Simulation summary

Calculations on Nd3MnBi5 (P63/mcm) with r2SCAN+rVV10 yield a sizes of spin moments without 4f moments (with spin-orbit coupling, Mn) of 4.20 μB and a net spin moment without 4f moments (with spin-orbit coupling) of 4.07 μB per formula unit. With r2SCAN+U, we obtain for monoclinic Co1 O6 Pr2 Pt1 (P21/c) a sizes of spin moments without 4f moments (with spin-orbit coupling, Co) of 2.57 μB. With r2SCAN meta-GGA, we obtain for monoclinic Li1 O6 Os1 Pm2 (P21/c) a sizes of spin moments without 4f moments (with spin-orbit coupling, Os) of 1.31 μB. Calculations on trigonal Cr1 O6 Pm1 W1 (P-31c) with r2SCAN+U yield a sizes of spin moments without 4f moments (with spin-orbit coupling, Cr) of 2.43 μB and a net spin moment without 4f moments (with spin-orbit coupling) of 3.00 μB per formula unit. Calculations on Dy6CoTe2 (P-62m) with r2SCAN+rVV10 yield a sizes of spin moments without 4f moments (with spin-orbit coupling, Co) of 0.66 μB and a net spin moment without 4f moments (with spin-orbit coupling) of 1.79 μB per formula unit. With r2SCAN meta-GGA, we obtain for rhombohedral Dy3 Na4 Pu1 S8 (R-3m) a sizes of spin moments without 4f moments (with spin-orbit coupling, Pu) of 4.54 μB and a net spin moment without 4f moments (with spin-orbit coupling) of 4.85 μB per formula unit. With r2SCAN meta-GGA, we obtain for ErMnSn2 (Pbam) a sizes of spin moments without 4f moments (with spin-orbit coupling, Mn) of 3.87 μB and a net spin moment without 4f moments (with spin-orbit coupling) of 3.67 μB per formula unit. With r2SCAN meta-GGA, we obtain for cubic Hg1 Nd1 (Pm-3m) a sizes of spin moments without 4f moments (with spin-orbit coupling, Nd) of 0.22 μB and a net spin moment without 4f moments (with spin-orbit coupling) of 0.47 μB per formula unit. With r2SCAN meta-GGA, we obtain for trigonal Ba3 Ho2 O9 Os1 (P-3m1) a sizes of spin moments without 4f moments (with spin-orbit coupling, Os) of 0.85 μB and a net spin moment without 4f moments (with spin-orbit coupling) of 1.89 μB per formula unit. Calculations on Sm8CrTe13Cl (Cmc21) with r2SCAN+rVV10 yield a sizes of spin moments without 4f moments (with spin-orbit coupling, Cr) of 3.11 μB and a net spin moment without 4f moments (with spin-orbit coupling) of 3.00 μB per formula unit. With r2SCAN meta-GGA, we obtain for monoclinic PrCm5N6 (C2/m) a sizes of spin moments without 4f moments (with spin-orbit coupling, Cm) of 6.23 μB, a sizes of spin moments without 4f moments (with spin-orbit coupling, N) of 0.16 μB and a net spin moment without 4f moments (with spin-orbit coupling) of 33.95 μB per formula unit. With r2SCAN+U, we obtain for trigonal Dy1 Fe1 O6 Te1 (P-31c) a sizes of spin moments without 4f moments (with spin-orbit coupling, Fe) of 4.06 μB. Calculations on orthorhombic Pr2 S5 U1 (Pnma) with r2SCAN meta-GGA yield a sizes of spin moments without 4f moments (with spin-orbit coupling, U) of 1.77 μB and a net spin moment without 4f moments (with spin-orbit coupling) of 1.88 μB per formula unit. Calculations on Sm2USe5 (Pnma) with r2SCAN+rVV10 yield a sizes of spin moments without 4f moments (with spin-orbit coupling, U) of 1.86 μB and a net spin moment without 4f moments (with spin-orbit coupling) of 0.09 μB per formula unit. Calculations on orthorhombic Mn4 Pr3 Sn4 (Immm) with r2SCAN meta-GGA yield a sizes of spin moments without 4f moments (with spin-orbit coupling, Mn) of 4.02 μB. With r2SCAN+rVV10, we obtain for monoclinic Cs2 Ho2 Pa1 S6 (C2/m) a sizes of spin moments without 4f moments (with spin-orbit coupling, Pa) of 0.88 μB and a net spin moment without 4f moments (with spin-orbit coupling) of 0.95 μB per formula unit. With r2SCAN+rVV10, we obtain for monoclinic Er1 K2 Pu1 Te4 (P2/m) a sizes of spin moments without 4f moments (with spin-orbit coupling, Pu) of 4.79 μB. Calculations on rhombohedral Pa1 S8 Tl3 Tm3 (R-3m) with r2SCAN+rVV10 yield a sizes of spin moments without 4f moments (with spin-orbit coupling, Pa) of 0.85 μB. Calculations on monoclinic Cs2 Er2 S6 U1 (C2/m) with r2SCAN+rVV10 yield a sizes of spin moments without 4f moments (with spin-orbit coupling, U) of 1.80 μB. With r2SCAN+rVV10, we obtain for rhombohedral Cs3 Pa1 S8 Tm3 (R-3m) a sizes of spin moments without 4f moments (with spin-orbit coupling, Pa) of 0.88 μB. With r2SCAN+rVV10, we obtain for monoclinic K2 Pa1 Se6 Sm2 (C2/m) a sizes of spin moments without 4f moments (with spin-orbit coupling, Pa) of 0.93 μB and a net spin moment without 4f moments (with spin-orbit coupling) of 0.95 μB per formula unit. With r2SCAN+rVV10, we obtain for K3Dy3PaS8 (R-3m) a sizes of spin moments without 4f moments (with spin-orbit coupling, Pa) of 0.87 μB. With r2SCAN meta-GGA, we obtain for rhombohedral Ir1 O12 Pm6 (R-3) a sizes of spin moments without 4f moments (with spin-orbit coupling, Ir) of 1.16 μB. Calculations on orthorhombic Np1 O6 Pr2 (Pnnm) with r2SCAN meta-GGA yield a sizes of spin moments without 4f moments (with spin-orbit coupling, Np) of 0.93 μB and a net spin moment without 4f moments (with spin-orbit coupling) of 0.94 μB per formula unit. With r2SCAN+rVV10, we obtain for rhombohedral C1 Cs1 Er6 I12 (R-3) a sizes of spin moments without 4f moments (with spin-orbit coupling, C) of 0.18 μB. Calculations on hexagonal Mn6 Sm1 Sn6 (P6/mmm) with r2SCAN meta-GGA yield a sizes of spin moments without 4f moments (with spin-orbit coupling, Sm) of 0.23 μB, a sizes of spin moments without 4f moments (with spin-orbit coupling, Mn) of 3.77 μB and a net spin moment without 4f moments (with spin-orbit coupling) of 20.96 μB per formula unit. Calculations on Tl3Ho3PaS8 (R-3m) with r2SCAN+rVV10 yield a sizes of spin moments without 4f moments (with spin-orbit coupling, Pa) of 0.85 μB. With r2SCAN meta-GGA, we obtain for CsCl-type TmIr a sizes of spin moments without 4f moments (with spin-orbit coupling, Ir) of 0.16 μB and a net spin moment without 4f moments (with spin-orbit coupling) of 0.11 μB per formula unit. With r2SCAN meta-GGA, we obtain for Na3Dy3PaS8 (R-3m) a sizes of spin moments without 4f moments (with spin-orbit coupling, Pa) of 0.87 μB and a net spin moment without 4f moments (with spin-orbit coupling) of 0.95 μB per formula unit. With r2SCAN meta-GGA, we obtain for cubic O6 Pm1 Pu1 Rb2 (Fm-3m) a sizes of spin moments without 4f moments (with spin-orbit coupling, Pu) of 1.12 μB. With r2SCAN+U, we obtain for triclinic Co1 Dy2 O14 S2 Te2 (P-1) a sizes of spin moments without 4f moments (with spin-orbit coupling, Co) of 2.63 μB and a net spin moment without 4f moments (with spin-orbit coupling) of 3.00 μB per formula unit. Calculations on orthorhombic Co1 Tb6 Te2 (Pmc21) with r2SCAN+rVV10 yield a sizes of spin moments without 4f moments (with spin-orbit coupling, Co) of 0.51 μB.